First-principles data

hexagonal Nb₃AsTe₃ (space group P6₃/m, no. 176), cell and coordinates from the r²SCAN meta-GGA by r2SCAN + Boltzmann transport with a constant mean free path (remark: not checked against measurements) -> transverse Lorentz-force magnetoresistance Δρ/ρ (mean over three axes, B × MFP = 100 T nm) 3.8 %, transverse Lorentz-force magnetoresistance Δρ/ρ (mean over three axes, B × MFP = 1000 T nm) 100 %, orbital LMR at B × MFP = 100 T nm (mean of three axes) 1.7 %, orbital LMR at B × MFP = 1000 T nm (mean of three axes) 34 %
the gas-phase dissociative ionization e⁻ + HCS → CH + S⁺ + 2 e⁻ by r2SCAN-D4//ωB97X-D3(BJ) (remark: not checked against measurements) -> thermodynamic threshold energy at 0 K 16.67 eV
a proton bound to O at the 180° domain wall on (11-20) in R3c LiNbO3, the Y wall, charge +1, defect at (0.625, 0.875, 0.25) of the non-polar parent's rhombohedral cell, one defect per 82 Å² of wall by PBEsol on r2SCAN+rVV10 geometries (remark: not checked against measurements; uncorrected for its images' field, which can attract the wall) -> migration barrier for the domain-wall step through the defect, easier direction 0.190 eV, Eb (wall step through the defect, harder direction) 0.218 eV, overall DW propagation barrier across the defect site (easier direction) 0.474 eV, overall activation energy for the domain wall to cross the defect, harder direction 0.491 eV
CuAu-type GaInAs₂, Ge diffusing interstitially, an ordered alloy, path: the lowest for long-range travel within one plane, charge +2 by DFT-r2SCAN (remark: not checked against measurements) -> E_mig 1.03 eV
amorphous In-Ga-Zn oxide (In:Ga:Zn = 4:2:3), O atom (bonded to 2 In and 2 Zn; to 2 In and 1 Zn without the defect; 3.38 Å from the defect) at an O vacancy (charge +2; the missing O was bonded to 2 In, 1 Ga and 1 Zn; nearest metals In at 2.0 Å, Zn at 2.3 Å, Ga at 2.3 Å, In at 2.7 Å and In at 3.4 Å) by LAK on r2SCAN geometries (remark: such values missed their lab check; a learned potential made the glass; the structure isn't a minimum in HSE06) -> ¹⁷O C_Q 2.42 MHz
indium zinc oxide (amorphous, 1 In per 1 Zn), In atom (bonded to 6 O; 3.90 Å from the defect) at interstitial H (charge -1; as H on metal; nearest metals In at 1.7 Å, In at 1.9 Å, In at 2.7 Å, In at 2.8 Å and In at 3.4 Å) by DFT-r2SCAN (remark: not checked against measurements; a learned potential made the glass; usually not the lowest form at this charge; without the cell's charged background, about 0.2 eV higher per unit of positive charge; with the core hole its sign may differ) -> In 1s XPS binding energy shift (initial-state approximation) referenced to the mean of all In sites in the defect-free film 0.20 eV, In 1s binding energy shift in the initial-state approximation, relative to the same atom without the defect 0.09 eV
gaseous BrF2⁻, singlet, anion of: bromine difluoride by ωB97X-D3(BJ) -> harm. freq. (mode 1/4, ascending) 227 cm-1, harm. freq. (mode 2/4, ascending) 227 cm-1, harm. freq. (mode 3/4, ascending) 412 cm-1, harm. freq. (mode 4/4, ascending) 460 cm-1
amorphous HfO2 with 6.7 OH per nm², reaction O-H* + Hf(OtBu)4 → O-Hf(OtBu)3* + tBuOH (Hf(OtBu)4 = tetrakis(tert-butoxo)hafnium) at a full inhibitor layer of ethanol (bound by EtOH + OH* → C2H5O* + H2O; 5.9 per nm²), 1.19 nm² cell, gas at 10 Pa by transition-state theory on HSE06-D3(BJ)//r2SCAN+rVV10 (remark: not checked against measurements; a lower path may exist; crowded by its periodic images; from a constrained structure, not a true saddle; one patch of a glass that a learned potential made; the final products' energy is unknown; with estimated vibrations) -> log10 of the net rate per site in s⁻¹ at 150 °C, ignoring competing reactions -64.2, log10 of the net rate per site in s⁻¹ at 250 °C, ignoring competing reactions -53.5, log10 of the net rate per site in s⁻¹ at 350 °C, ignoring competing reactions -46.3
a-In-Ga-Zn-O (In:Ga:Zn = 3:1:2) containing an O_i defect, site forming a peroxide in charge state 0, one O bonded to Ga (1.86 Å) and In (2.27 Å), the other to Zn (2.02 Å) and In (2.32 Å) by DFT-r2SCAN (remark: a learned potential made the glass; not checked against measurements, and a related check on crystals missed; one site in one model) -> (0/2-) thermodynamic transition level above the valence band edge 0.82 eV
+2 charge state of the peroxide created when holes self-trap in amorphous 1:3:2 In-Ga-Zn oxide, on atoms within a few Å of an O site at the VBM, initially bonded to Zn (1.89 Å), Zn (1.98 Å) and In (2.04 Å) by DFT-r2SCAN (remark: a learned potential made the glass; not checked against measurements, and a related check on crystals missed; a single hole may be bound too weakly; one site in one model; the holes would rather be in the valence band) -> (2+/+) thermodynamic transition level below the conduction band edge 1.73 eV, (2+/+) thermodynamic transition level above the valence band edge -0.14 eV
gas-phase reaction Al(CH3)ClF → AlCl + CH3F by r2SCAN+rVV10//PBE0-D3(BJ) (remark: not checked against measurements) -> enthalpy of reaction at 298 K 365.4 kJ mol⁻¹
free pair of neutral molybdenum and silver atoms, lowest-energy state found, μ > 0 for Ag(δ+) polarity by scalar-relativistic r2SCAN -> dipole moment at a separation of 1.3 Å -4.48 D, dipole moment at a separation of 1.4 Å -4.11 D, dipole moment at a separation of 1.5 Å -1.81 D, dipole moment at a separation of 1.6 Å -1.67 D, dipole moment at a separation of 1.8 Å -1.55 D, dipole moment at a separation of 2 Å -1.38 D